Computed values

With r2SCAN+rVV10 with HSE06 band edges, we obtain for a tetragonal TaO2 (101) contact on cubic Si (111) (remark: this method failed a lab check: a barrier's change between two metals on one substrate) an electron barrier height of 0.635 eV and a hole barrier height of 0.480 eV.

With r2SCAN+rVV10 with HSE06 band edges, we obtain for polar orthorhombic hafnia-type HfO2 (100) with a Ni (001) overlayer an electron barrier height of 2.07 eV. In experiments on Ni on HfO2, the Schottky barrier for electrons is 3.4 eV (ALD film on (100) Si, internal photoemission).

With r2SCAN+rVV10 with HSE06 band edges, we obtain for a film of monoclinic Cu2GeSe3 (010) on cubic PbTe (110) a barrier height for holes going from Cu2GeSe3 to PbTe of 0.176 eV and a barrier height for electrons going from PbTe to Cu2GeSe3 of 0.274 eV.

With r2SCAN+rVV10, we obtain for hexagonal Mg (0001) deposited on tetragonal Cr5B3 (101), fit 2 an interfacial work of separation of 2.81 J m⁻², a shortest interatomic distance across the interface of 2.31 Å and a contact potential difference of -1.07 eV.

Calculations on Fm-3m Cu(111) on P63/mmc Os(0001) with r2SCAN+rVV10 yield an interfacial work of separation of 4.21 J m⁻², a shortest interatomic distance across the interface of 2.50 Å and a contact potential difference of -0.348 eV.

Calculations on a film of cubic LiBr (100) on cubic AgCl (100) with r2SCAN+rVV10 with HSE06 band edges yield a barrier height for holes going from LiBr to AgCl of -0.542 eV and a barrier height for electrons going from AgCl to LiBr of 3.23 eV.

With r2SCAN+rVV10, we obtain for rhombohedral RbSmS2 (0001) deposited on rhombohedral Al2O3 (0001) an interfacial work of separation of 0.479 J m⁻², a shortest interatomic distance across the interface of 2.50 Å and an interface dipole barrier of -2.75 eV.

With r2SCAN+rVV10 with HSE06 band edges, we obtain for a film of rhombohedral NaYS2 (0001) on monoclinic Ta2O5 (110) a barrier height for holes going from NaYS2 to Ta2O5 of 1.61 eV and a barrier height for electrons going from Ta2O5 to NaYS2 of 0.103 eV.

Calculations on the AgNbO3/KNbO3 interface on a (001) Ba0.5Pb0.5TiO3 substrate with a dielectric-dependent hybrid + spin-orbit coupling (remark: this method failed a lab check: barrier for electrons) yield a barrier height for electrons going from AgNbO3 to KNbO3 of -0.00815 eV.

Calculations on a cubic Ti3AlN (110) contact on rhombohedral BaGeF6 (01-12) with r2SCAN+rVV10 with HSE06 band edges (remark: this method failed a lab check: a barrier's change between two metals on one substrate) yield an electron barrier height of 1.00 eV and a hole barrier height of 7.55 eV.

With r2SCAN+rVV10, we obtain for cubic BaSe (100) deposited on tetragonal Mg2NF (001) an interfacial work of separation of 0.541 J m⁻², a shortest interatomic distance across the interface of 2.74 Å and an interface dipole barrier of -0.213 eV.

With r2SCAN, we obtain for an amorphous SiO2–HfO2 dielectric stack incorporating a layer of Cs–Gd–O with cation fractions of 75% Cs and 25% Gd (remark: a learned potential made the glass) an added stack thickness Δt of 3.64 Å and an energy relative to the crystalline oxide, normalised per cation of -1.34 eV.

With r2SCAN+rVV10, we obtain for CuPd(110) on Y2SiO5(−111) (X2 oxyorthosilicate structure) a separation between the metal and substrate slabs of 1.96 Å.

With r2SCAN+rVV10 with HSE06 band edges, we obtain for a cubic LaH2 (111) contact on cubic MgO (100) (remark: this method failed a lab check: a barrier's change between two metals on one substrate) an electron barrier height of 2.35 eV and a hole barrier height of 4.34 eV.

With r2SCAN+rVV10, we obtain for orthorhombic Zr3AlN (001) deposited on orthorhombic AlGaN2 (010) [wurtzite (10-10)] a shortest interatomic distance across the interface of 1.93 Å and an interface dipole barrier of -0.287 eV.

Calculations on Pm-3m KMgF3(100) on Cmcm BaZnOS(010) with r2SCAN+rVV10 with HSE06 band edges yield a barrier height for holes going from KMgF3 to BaZnOS of -3.32 eV and a barrier height for electrons going from BaZnOS to KMgF3 of 3.10 eV.

Calculations on hexagonal Cr2AlC (0001) deposited on cubic Xe (111) with r2SCAN+rVV10 (remark: this method failed a lab check: work of separation) yield an interfacial work of separation of 0.155 J m⁻².

With r2SCAN, we obtain for hexagonal Pt2Si a shear elastic modulus of 32 GPa and a Young's modulus of elasticity of 92 GPa.

With r2SCAN+rVV10, we obtain for P42/mnm SnO2(100) on I4mm Pb2ZrTiO6(100) [perovskite (110)] a shortest interatomic distance across the interface of 1.95 Å.

With PBEsol, we obtain for LaY2BiTa2O12 (P2/c, no. 13) a compression modulus of 144 GPa.

With r2SCAN, we obtain for La3Ir/amorphous ZrO2 (remark: a learned potential made the glass) a vacuum WF of the gate electrode with the dielectric removed of 2.70 eV.

With r2SCAN+rVV10, we obtain for cubic AgCl (100) deposited on tetragonal SrMoO4 (001) an interfacial work of separation of 0.668 J m⁻², a shortest interatomic distance across the interface of 2.40 Å and an interface dipole barrier of 0.0824 eV.

With r2SCAN+rVV10, we obtain for hexagonal WSe2 (0001) deposited on orthorhombic Zn2PN3 (100) an interfacial work of separation of 0.447 J m⁻², a shortest interatomic distance across the interface of 2.99 Å and an interface dipole barrier of -0.402 eV.

Calculations on a cubic NdPt2 (100) contact on cubic CaO (100) with r2SCAN+rVV10 with HSE06 band edges (remark: this method failed a lab check: a barrier's change between two metals on one substrate; 4f levels left out) yield an electron barrier height of 1.87 eV and a hole barrier height of 3.45 eV.

Calculations on InGa3O6 (P-1, no. 2) with derived from HSE06 and from an estimate of the branch point (r2SCAN) yield a shifted branch point energy E_BP above the conduction band edge of -0.15 eV.

Calculations on orthorhombic SrCO3 (001) deposited on cubic CdTe (110) with r2SCAN+rVV10 yield an interfacial work of separation of 0.186 J m⁻², a shortest interatomic distance across the interface of 2.27 Å and an interface dipole barrier of -0.948 eV.

With r2SCAN+rVV10, we obtain for cubic Ir (110) deposited on cubic TiRe (110) an interfacial work of separation of 5.91 J m⁻², a shortest interatomic distance across the interface of 2.48 Å and a contact potential difference of 0.374 eV.

With r2SCAN+rVV10 with HSE06 band edges, we obtain for MoTeSe on PtSe2 (remark: this method failed a lab check: barrier for holes) a barrier height for holes going from PtSe2 to MoTeSe of -0.0624 eV.

Calculations on Fm-3m K2O(111) on Cmc21 Rb2S3(110) with r2SCAN+rVV10 with HSE06 band edges yield a barrier height for holes going from K2O to Rb2S3 of 1.03 eV and a barrier height for electrons going from Rb2S3 to K2O of 1.85 eV.

With r2SCAN+rVV10, we obtain for baddeleyite-type HfO2 (−111) with an Ir (001) overlayer a separation between the metal and substrate slabs of 1.57 Å.

With r2SCAN+rVV10 with HSE06 band edges, we obtain for a film of trigonal MgI2 (0001) on monoclinic Te2O5 (001) a barrier height for holes going from MgI2 to Te2O5 of 1.49 eV and a barrier height for electrons going from Te2O5 to MgI2 of 2.29 eV.

With r2SCAN+rVV10, we obtain for hexagonal MoS2 (0001) deposited on tetragonal MgF2 (100), fit 2 an interfacial work of separation of 0.197 J m⁻², a shortest interatomic distance across the interface of 3.01 Å and an interface dipole barrier of 0.0204 eV.